DFT results

| formula | space group | case | method | remark | result |
|---|---|---|---|---|---|
| Zn3BeS4 | I-42m | - | HLE17 | - | harmonic average of the effective mass of holes over crystal directions 0.546 m₀ |
| RaTe2 | C2/c | - | GGA-PBEsol | - | harmonic average of the effective mass of holes over crystal directions 0.928 m₀; modulus of rigidity (Hill average) 10.14 GPa; Young's modulus E in the Hill approximation 26.93 GPa; maximum zone-centre phonon frequency ω_max of the modelled cell 142.5 cm-1; Poisson's ratio (Voigt–Reuss–Hill average) 0.328; polycrystalline P-wave velocity 2.489 km s⁻¹ |
| Ga3AlCaO7 | P1 | - | r²SCAN | doubtful | harmonic average of the effective mass of holes over crystal directions 1.819 m₀ |
| Na2HgBr2Cl2 | Cmmm | - | AM05 | doubtful | harmonic average of the effective mass of holes over crystal directions 1.074 m₀ |
| Al5PSb4 | R3m | - | LAK | - | harmonic average of the effective mass of holes over crystal directions 0.229 m₀ |
| YScSb2O8 | I-4m2 | - | HLE16 | doubtful | harmonic average of the effective mass of holes over crystal directions 3.931 m₀ |
| GaIrS | Pmn2_1 | - | GAM | - | harmonic average of the effective mass of holes over crystal directions 1.169 m₀; modulus of rigidity (Hill average) 61.98 GPa; Young's modulus E in the Hill approximation 148.2 GPa; Poisson's ratio (Voigt–Reuss–Hill average) 0.196; polycrystalline P-wave velocity 4.171 km s⁻¹ |
| RhYLiP | F-43m | - | TM | - | harmonic average of the effective mass of holes over crystal directions 0.302 m₀ |
| ZrBa6Se5O3 | Fmm2 | - | r²SCAN | - | harmonic average of the effective mass of holes over crystal directions 1.433 m₀ |
| POBr | P4/nmm | - | rev-vdW-DF2 | - | harmonic average of the effective mass of holes over crystal directions 0.541 m₀ |
| AgAlSeS | Cc | - | rev-vdW-DF2 | - | harmonic average of the effective mass of holes over crystal directions 0.492 m₀ |
| SnCdAg2S2Se2 | C2 | - | HISS | - | harmonic average of the effective mass of holes over crystal directions 0.400 m₀ |
| Sn2CaO5 | C2/c | - | r2SCAN+D3(BJ)-ATM | - | harmonic average of the effective mass of holes over crystal directions 2.253 m₀ |
| Si5GeP8 | Cc | - | r²SCAN | doubtful | harmonic average of the effective mass of holes over crystal directions 2.137 m₀ |
| ScKS2 | P-3m1 | - | r²SCAN | - | harmonic average of the effective mass of holes over crystal directions 0.521 m₀ |
| Al3Ga2InSe3S3 | P31m | - | TASK | - | harmonic average of the effective mass of holes over crystal directions 0.725 m₀ |
| Cs2BaMg2S4 | C2/m | - | LDA | - | harmonic average of the effective mass of holes over crystal directions 1.147 m₀ |
| Cs5AuCl4 | I4/mmm | - | r²SCAN | - | harmonic average of the effective mass of holes over crystal directions 0.780 m₀ |
| Al2In3P5 | I-4m2 | - | r²SCAN | - | harmonic average of the effective mass of holes over crystal directions 0.273 m₀; modulus of rigidity (Hill average) 40.55 GPa; Young's modulus E in the Hill approximation 103.6 GPa; elastic stiffness coefficient c11 140.3 GPa; elastic stiffness coefficient c12 32.65 GPa |
| TiZnTeO6 | P312 | - | mTASK | doubtful | harmonic average of the effective mass of holes over crystal directions 2.073 m₀ |
| AlBAs2 | P-4m2 | keeping the AlBP2 lattice | r²SCAN | - | harmonic average of the effective mass of holes over crystal directions 0.249 m₀ |
| Bi3LuO4Br4 | I4mm | - | GGA-PBEsol | - | harmonic average of the effective mass of holes over crystal directions 1.119 m₀ |
| Zn4HgSTe4 | R3m | - | r2SCAN+D3(BJ) | doubtful: the gap is so narrow that the bands may be inverted | harmonic average of the effective mass of holes over crystal directions 0.176 m₀ |
| Ga2Cu2Se3S | C2 | - | HSEsol | - | harmonic average of the effective mass of holes over crystal directions 0.317 m₀; modulus of rigidity (Hill average) 34.47 GPa; Young's modulus E in the Hill approximation 89.95 GPa; maximum zone-centre phonon frequency ω_max of the modelled cell 346.5 cm-1; alloy formation enthalpy from the I-42d parent compounds CuGaSe2 and CuGaS2 4.145 meV atom⁻¹; Poisson's ratio (Voigt–Reuss–Hill average) 0.304 |
| GeZr2C3 | P3m1 | - | r²SCAN | - | harmonic average of the effective mass of holes over crystal directions 1.170 m₀ |
| GaInB2N4 | I-42m | - | TASK | - | harmonic average of the effective mass of holes over crystal directions 0.486 m₀ |
| CaCs2S2O8 | R-3m | - | mBJ | doubtful | harmonic average of the effective mass of holes over crystal directions 9.181 m₀ |
| As4Se3SBr4 | Cm | - | r2SCAN+D3(BJ) | - | harmonic average of the effective mass of holes over crystal directions 1.120 m₀; maximum zone-centre phonon frequency ω_max of the modelled cell 319.3 cm-1; alloy formation enthalpy from the P21/m parent compounds AsSeBr and AsSBr 1.364 meV atom⁻¹ |
| GaAlNa2S4 | I-42m | - | r²SCAN | doubtful | harmonic average of the effective mass of holes over crystal directions 0.792 m₀ |
| Y2SSe2 | Immm | - | GGA-PBEsol | - | harmonic average of the effective mass of holes over crystal directions 0.385 m₀; modulus of rigidity (Hill average) 25.93 GPa; Young's modulus E in the Hill approximation 65.81 GPa; Poisson's ratio (Voigt–Reuss–Hill average) 0.269; polycrystalline P-wave velocity 4.246 km s⁻¹ |
| ZnSnSe2 | P6_3mc | - | rVV10 | - | harmonic average of the effective mass of holes over crystal directions 0.362 m₀; modulus of rigidity (Hill average) 11.33 GPa; Young's modulus E in the Hill approximation 29.92 GPa; elastic stiffness coefficient c11 64.30 GPa; elastic stiffness coefficient c12 24.30 GPa |
| CsRbBi2F8 | C2 | - | TASK | doubtful | harmonic average of the effective mass of holes over crystal directions 2.406 m₀ |